Calculated properties

[HSE06 on r²SCAN+rVV10 geometries] tetragonal (P42/nmc) Hf0.5Zr0.5O2 with Ba on 3.12% of the cation sites and compensating vacancies on 1.56% of the O sites, clamped to the polar phase's (001) plane at +2% biaxial strain, in its own lowest orientation, one quasi-random Zr16Hf15BaO63 cell (remark: the same calculation in r2SCAN+rVV10 missed its lab check; the tetragonal cell is distorted, and is tetragonal only on average): energy relative to the polar Pca21 film = 47.4 meV per formula unit
[r²SCAN+rVV10] one Se atom on free-standing monolayer 1H-WS2 with two S vacancies, one in each face and as close as they can be (remark: bonds of the sheet break open; assumes that the spin changes freely): zero-point correction to the barrier to pass through the sheet from where it lands = 0.00 eV
[a mean-field microkinetic model on RPBE//rev-vdW-DF2 (worse than guessing on published processes)] thermal atomic layer deposition of iridium from [Ir(C₂H₄)₂(acac)] and H₂ on the Ir(100) surface, doses: 10 Pa for 2 s then 100 Pa for 10 s, with 5 s purges, acac: acetylacetonate (remark: this model missed its lab check; depends on steps whose barriers are unknown; the precursor already loosens a ligand as it lands; the model has no sink for the precursor's carbon, so any that stays limits growth; no growth of Ir; that may be false, as this functional puts deposition too far uphill): net Ir growth per cycle (100 °C) = 0.00 atoms/nm², net Ir growth per cycle (200 °C) = 0.030 atoms/nm², net Ir growth per cycle (300 °C) = 0.042 atoms/nm², net Ir growth per cycle (400 °C) = 0.034 atoms/nm²
[PBEsol on HSE06 geometries] monoclinic ZrO₂, Cl(O)–Si(Zr) pair, charge 0, spin 1/2, on the O site with 3 Zr at a mean 2.09 Å, about C1 symmetry, nucleus: Zr with 7 O at 2.05 to 2.32 Å, 5.65 Å from the atom with the most spin (remark: hardly checked against measurements for such a metal; this charge is never the stable one; much of the isotropic part may be the PAW potential's error; the isotropic part is numerically unsure by about 3 MHz; the orbital term is left out, and may be large; the isotropic part lacks core polarization): isotropic ⁹¹Zr hyperfine coupling a = -6.76 MHz